Computed values

HSEsol+SOC gives Ag₂Co₂In₃Sb₃ [P3m1, trigonal] (-3.6% [11̄00] uniaxial strain) a density of states N(E) averaged over approximately EF ± 0.2 eV of 0.356 states/eV per atom and a uniaxial stress (tension positive) of -2.421 GPa. rev-vdW-DF2 predicts that tin monosulfide (SnS) [P4/nmm, tetragonal] (input structure: Cmce, No. 64) has a ρ_calc of 4.938 g/cm3, a mean nearest-neighbour (NN) spacing of 2.749 Å, a cell parameter a of 4.905 Å, a lattice constant c of 4.215 Å and a min. NN distance for Sn of 2.749 Å. Experimentally, SnS (Pnma) has a density of 5.08 g/cm³ (288 to 298 K).